Computed values

- the aqueous conversion of [Ba(OH)(H2O)7]⁺ (distorted dodecahedral, singlet) to [Ba(OH)(H2O)5]⁺ (octahedral, singlet), balanced by liquid water: PBE0-D3(BJ)/SMD//B3LYP-D4 with no outer waters (remark: not checked against measurements) standard Gibbs energy change at 25 °C 5.0 kJ/mol
- wurtzite-structure AlN with 27.1% of its cation sites occupied by Sc, film orientation (0001), 0% biaxial strain, Al35Sc13N48 simulation cell, one quasi-random structure: r2SCAN (remark: not checked against measurements) longitudinal sound speed along c at open circuit 9.27 km/s
- clean Ru(0001) surface, Cl atom (bonded to Si, and to Ru of the surface; one of 2 alike) of intact adsorbed Si2Cl6, surface concentration Γ = 0.99 nm⁻²: r²SCAN+rVV10 (remark: at best metastable, as a reacted form is lower) bond length Cl-Si 2.07 Å, bond length Cl-Ru (to the surface) 2.61 Å, height above the adsorbate-free surface's top heavy atom 2.6 Å
- the aqueous conversion of [Zn(SO4)(OH)(H2O)4]⁻ (octahedral, singlet, ligand bound by 1 sulfuryl O) to [Zn(SO4)(OH)(H2O)3]⁻ (trigonal bipyramidal, singlet, ligand bound by 1 sulfuryl O), balanced by liquid water; ligand, in any protonation state: sulfate: r²SCAN-D4/SMD//B3LYP-D4 with no outer waters (remark: not checked against measurements) standard Gibbs energy change at 25 °C -8.2 kJ/mol
- neutral Cr atom interacting with a neutral Cu atom in vacuum, pair potential normalized to the Coulomb repulsion of the bare nuclei, lowest electronic state obtained: scalar-relativistic r²SCAN (remark: not checked against measurements) screening function (0.6 Å apart) 0.0357, screening function (0.7 Å apart) 0.0233, screening function (0.8 Å apart) 0.0158, screening function (0.9 Å apart) 0.0109, screening function (1 Å apart) 0.00744, screening function (1.1 Å apart) 0.00508
- the gas-phase dissociation TaS → Ta + S: B2GP-PLYP-D3(BJ)//ωB97X-D3(BJ) (remark: not checked against measurements; includes a large, rough spin-orbit shift; a ground state's spin is unsure; an atom's spin-orbit lowering may be too small) bond dissociation energy at 0 K 5.56 eV
- ZnInGaO4 (space group R3m), interstitial Mg, ordered model, charge +2, no free-carrier scattering, averaged over directions: r²SCAN + T-matrix and Boltzmann transport (remark: this method missed its lab check on dopants that give free carriers; the defect's scattering is probably a little low; the real, disordered material conducts heat much less well) lattice thermal conductivity at 300 K (1e17 defects/cm³) 24.8 W/(m K), lattice thermal conductivity at 300 K (1e18 defects/cm³) 24.7 W/(m K), lattice thermal conductivity at 300 K (1e19 defects/cm³) 23.8 W/(m K), lattice thermal conductivity at 300 K (1e20 defects/cm³) 19.5 W/(m K), lattice thermal conductivity at 300 K (1e21 defects/cm³) 11.6 W/(m K)
- ZrGa2-type Al2Ti, a < b setting: r2SCAN (remark: not checked against measurements) share of the projected density of states at the Fermi level (Ti s orbitals) 2 %, share of the projected density of states at the Fermi level (Ti p orbitals) 1 %, share of the projected density of states at the Fermi level (Ti d orbitals) 73 %, share of the projected density of states at the Fermi level (Al s orbitals) 3 %, share of the projected density of states at the Fermi level (Al p orbitals) 19 %, share of the projected density of states at the Fermi level (Al d orbitals) 2 %